1. CrO6Sc2V (R3): r²SCAN+U vibrational free energy (50 K) 71 meV/atom, vibrational free energy (100 K) 70 meV/atom, vibrational free energy (200 K) 65 meV/atom, vibrational free energy (298 K) 52 meV/atom, vibrational free energy (600 K) -22 meV/atom, vibrational free energy (1000 K) -175 meV/atom
2. HgC3NH4Cl2 (P-1): r²SCAN+rVV10 vibrational free energy (50 K) 170 meV/atom, vibrational free energy (100 K) 167 meV/atom, vibrational free energy (200 K) 155 meV/atom, vibrational free energy (298 K) 138 meV/atom, vibrational free energy (600 K) 60 meV/atom, vibrational free energy (1000 K) -85 meV/atom
3. GaNiO4Sc (Imma): r²SCAN+U vibrational free energy (50 K) 69 meV/atom, vibrational free energy (100 K) 68 meV/atom, vibrational free energy (200 K) 61 meV/atom, vibrational free energy (298 K) 47 meV/atom, vibrational free energy (600 K) -31 meV/atom, vibrational free energy (1000 K) -190 meV/atom
4. Ca3Ge2Sr (Pmc21): r2SCAN meta-GGA vibrational free energy (50 K) 24 meV/atom, vibrational free energy (100 K) 19 meV/atom, vibrational free energy (200 K) -4 meV/atom, vibrational free energy (298 K) -38 meV/atom, vibrational free energy (600 K) -188 meV/atom, vibrational free energy (1000 K) -446 meV/atom
5. La6O12Ta (R-3): r2SCAN meta-GGA vibrational free energy (50 K) 48 meV/atom, vibrational free energy (100 K) 45 meV/atom, vibrational free energy (200 K) 32 meV/atom, vibrational free energy (298 K) 10 meV/atom, vibrational free energy (600 K) -98 meV/atom, vibrational free energy (1000 K) -299 meV/atom
6. LiO8 (R-3m): r²SCAN+rVV10 vibrational free energy (50 K) 69 meV/atom, vibrational free energy (100 K) 66 meV/atom, vibrational free energy (200 K) 51 meV/atom, vibrational free energy (298 K) 28 meV/atom, vibrational free energy (600 K) -80 meV/atom, vibrational free energy (1000 K) -277 meV/atom
7. Ba2(O2)F2 (C2/m): r2SCAN meta-GGA vibrational free energy (50 K) 39 meV/atom, vibrational free energy (100 K) 35 meV/atom, vibrational free energy (200 K) 17 meV/atom, vibrational free energy (298 K) -11 meV/atom, vibrational free energy (600 K) -138 meV/atom, vibrational free energy (1000 K) -365 meV/atom
8. C3Cs3IO9Pb2 (C2/m): r2SCAN meta-GGA vibrational free energy (50 K) 77 meV/atom, vibrational free energy (100 K) 71 meV/atom, vibrational free energy (200 K) 50 meV/atom, vibrational free energy (298 K) 22 meV/atom, vibrational free energy (600 K) -100 meV/atom, vibrational free energy (1000 K) -314 meV/atom
9. ilmenite-type CaO3Sn: r2SCAN meta-GGA vibrational free energy (50 K) 64 meV/atom, vibrational free energy (100 K) 63 meV/atom, vibrational free energy (200 K) 55 meV/atom, vibrational free energy (298 K) 39 meV/atom, vibrational free energy (600 K) -46 meV/atom, vibrational free energy (1000 K) -214 meV/atom
10. Al2Ca5N8Si2 (Pbcn): r2SCAN meta-GGA vibrational free energy (50 K) 78 meV/atom, vibrational free energy (100 K) 77 meV/atom, vibrational free energy (200 K) 71 meV/atom, vibrational free energy (298 K) 57 meV/atom, vibrational free energy (600 K) -17 meV/atom, vibrational free energy (1000 K) -170 meV/atom
11. As3Ba3NbO (Pnma): r²SCAN+rVV10 vibrational free energy (50 K) 29 meV/atom, vibrational free energy (100 K) 23 meV/atom, vibrational free energy (200 K) -1 meV/atom, vibrational free energy (298 K) -36 meV/atom, vibrational free energy (600 K) -186 meV/atom, vibrational free energy (1000 K) -443 meV/atom
12. AlGaO4Zn (Imma): r2SCAN meta-GGA vibrational free energy (50 K) 76 meV/atom, vibrational free energy (100 K) 76 meV/atom, vibrational free energy (200 K) 70 meV/atom, vibrational free energy (298 K) 57 meV/atom, vibrational free energy (600 K) -14 meV/atom, vibrational free energy (1000 K) -164 meV/atom
13. Br5Cs3Mn (I4/mcm): r²SCAN+U+rVV10 vibrational free energy (50 K) 12 meV/atom, vibrational free energy (100 K) 1 meV/atom, vibrational free energy (200 K) -36 meV/atom, vibrational free energy (298 K) -86 meV/atom, vibrational free energy (600 K) -283 meV/atom, vibrational free energy (1000 K) -604 meV/atom
14. I6K2Re (P21/c): r²SCAN+rVV10 vibrational free energy (50 K) 13 meV/atom, vibrational free energy (100 K) 3 meV/atom, vibrational free energy (200 K) -32 meV/atom, vibrational free energy (298 K) -79 meV/atom, vibrational free energy (600 K) -269 meV/atom, vibrational free energy (1000 K) -580 meV/atom
15. MnNbO4 (C2/m): r²SCAN+U vibrational free energy (50 K) 70 meV/atom, vibrational free energy (100 K) 69 meV/atom, vibrational free energy (200 K) 61 meV/atom, vibrational free energy (298 K) 45 meV/atom, vibrational free energy (600 K) -37 meV/atom, vibrational free energy (1000 K) -202 meV/atom
16. SrCaAg2As2 (P-3m1): r2SCAN meta-GGA vibrational free energy (50 K) 21 meV/atom, vibrational free energy (100 K) 15 meV/atom, vibrational free energy (200 K) -12 meV/atom, vibrational free energy (298 K) -50 meV/atom, vibrational free energy (600 K) -211 meV/atom, vibrational free energy (1000 K) -484 meV/atom
17. Rb2TiF6 (P63mc): r2SCAN meta-GGA vibrational free energy (50 K) 44 meV/atom, vibrational free energy (100 K) 39 meV/atom, vibrational free energy (200 K) 20 meV/atom, vibrational free energy (298 K) -8 meV/atom, vibrational free energy (600 K) -134 meV/atom, vibrational free energy (1000 K) -359 meV/atom
18. triclinic Mg2O7V2: r2SCAN meta-GGA vibrational free energy (50 K) 76 meV/atom, vibrational free energy (100 K) 75 meV/atom, vibrational free energy (200 K) 68 meV/atom, vibrational free energy (298 K) 53 meV/atom, vibrational free energy (600 K) -26 meV/atom, vibrational free energy (1000 K) -185 meV/atom
19. H4KLiN2O6S2 (P21): r2SCAN meta-GGA vibrational free energy (50 K) 150 meV/atom, vibrational free energy (100 K) 148 meV/atom, vibrational free energy (200 K) 139 meV/atom, vibrational free energy (298 K) 125 meV/atom, vibrational free energy (600 K) 56 meV/atom, vibrational free energy (1000 K) -81 meV/atom
20. perovskite F3MnRb: r²SCAN+U vibrational free energy (50 K) 36 meV/atom, vibrational free energy (100 K) 33 meV/atom, vibrational free energy (200 K) 15 meV/atom, vibrational free energy (298 K) -12 meV/atom, vibrational free energy (600 K) -139 meV/atom, vibrational free energy (1000 K) -366 meV/atom
21. Be2Ru (P63/mmc): r2SCAN meta-GGA vibrational free energy (50 K) 75 meV/atom, vibrational free energy (100 K) 74 meV/atom, vibrational free energy (200 K) 67 meV/atom, vibrational free energy (298 K) 53 meV/atom, vibrational free energy (600 K) -22 meV/atom, vibrational free energy (1000 K) -176 meV/atom
22. FeIrO5Sr (P-1): r²SCAN+U vibrational free energy (50 K) 64 meV/atom, vibrational free energy (100 K) 62 meV/atom, vibrational free energy (200 K) 52 meV/atom, vibrational free energy (298 K) 35 meV/atom, vibrational free energy (600 K) -55 meV/atom, vibrational free energy (1000 K) -231 meV/atom
23. C8H4O4Sn (C2): r²SCAN+rVV10 vibrational free energy (50 K) 173 meV/atom, vibrational free energy (100 K) 171 meV/atom, vibrational free energy (200 K) 164 meV/atom, vibrational free energy (298 K) 153 meV/atom, vibrational free energy (600 K) 96 meV/atom, vibrational free energy (1000 K) -20 meV/atom
24. CuF4Na2 (P21/c): r2SCAN meta-GGA vibrational free energy (50 K) 45 meV/atom, vibrational free energy (100 K) 43 meV/atom, vibrational free energy (200 K) 31 meV/atom, vibrational free energy (298 K) 9 meV/atom, vibrational free energy (600 K) -99 meV/atom, vibrational free energy (1000 K) -300 meV/atom
25. GaCrS3 (Pnma): r2SCAN meta-GGA vibrational free energy (50 K) 45 meV/atom, vibrational free energy (100 K) 43 meV/atom, vibrational free energy (200 K) 31 meV/atom, vibrational free energy (298 K) 9 meV/atom, vibrational free energy (600 K) -98 meV/atom, vibrational free energy (1000 K) -299 meV/atom
26. LiGaBr3 (P21/m): r²SCAN+rVV10 vibrational free energy (50 K) 24 meV/atom, vibrational free energy (100 K) 17 meV/atom, vibrational free energy (200 K) -9 meV/atom, vibrational free energy (298 K) -46 meV/atom, vibrational free energy (600 K) -203 meV/atom, vibrational free energy (1000 K) -472 meV/atom
27. monoclinic Bi4O12Ti3: r2SCAN meta-GGA vibrational free energy (50 K) 58 meV/atom, vibrational free energy (100 K) 56 meV/atom, vibrational free energy (200 K) 44 meV/atom, vibrational free energy (298 K) 23 meV/atom, vibrational free energy (600 K) -76 meV/atom, vibrational free energy (1000 K) -265 meV/atom
28. BaSr3Zr4O12 (Pm): r2SCAN meta-GGA vibrational free energy (50 K) 55 meV/atom, vibrational free energy (100 K) 52 meV/atom, vibrational free energy (200 K) 41 meV/atom, vibrational free energy (298 K) 20 meV/atom, vibrational free energy (600 K) -81 meV/atom, vibrational free energy (1000 K) -271 meV/atom
29. HgO2Sr (R-3m): r2SCAN meta-GGA vibrational free energy (50 K) 45 meV/atom, vibrational free energy (100 K) 41 meV/atom, vibrational free energy (200 K) 22 meV/atom, vibrational free energy (298 K) -5 meV/atom, vibrational free energy (600 K) -130 meV/atom, vibrational free energy (1000 K) -353 meV/atom
30. Ba2GaLiS4 (P21/m): r²SCAN+rVV10 vibrational free energy (50 K) 35 meV/atom, vibrational free energy (100 K) 30 meV/atom, vibrational free energy (200 K) 11 meV/atom, vibrational free energy (298 K) -18 meV/atom, vibrational free energy (600 K) -151 meV/atom, vibrational free energy (1000 K) -385 meV/atom
31. In2MgP2 (P63/mmc): r2SCAN meta-GGA vibrational free energy (50 K) 31 meV/atom, vibrational free energy (100 K) 27 meV/atom, vibrational free energy (200 K) 7 meV/atom, vibrational free energy (298 K) -23 meV/atom, vibrational free energy (600 K) -159 meV/atom, vibrational free energy (1000 K) -398 meV/atom
32. AgS2Sc (P-3m1): r2SCAN meta-GGA vibrational free energy (50 K) 32 meV/atom, vibrational free energy (100 K) 27 meV/atom, vibrational free energy (200 K) 7 meV/atom, vibrational free energy (298 K) -25 meV/atom, vibrational free energy (600 K) -162 meV/atom, vibrational free energy (1000 K) -404 meV/atom